PET-OMat-S (machine-learned potential) predicts that Pb₂Ni₃ [R3̄m] (remark: without LO-TO splitting) has a highest zone-center phonon of 208 cm-1. DFT (PBEsol) predicts that ordered Zr₂AlSb₀.₅P₀.₅ [Pm] (-1.5% (001) biaxial strain) has a longest distance from P to its first shell of neighbours of 2.932 Å and a strain normal to the (001) plane of 1.775 %. WC gives Zr₄Zn₃SnO₁₂ [Im3̄] (in the SnZn₃Ti₄O₁₂ lattice) a calculated smallest direct gap of 3.377 eV. DFT (PBEsol) predicts that a sheet of VFeBr6 (-1.6% biaxial strain in its plane) (remark: not the ground state) has a work function of 5.68 eV.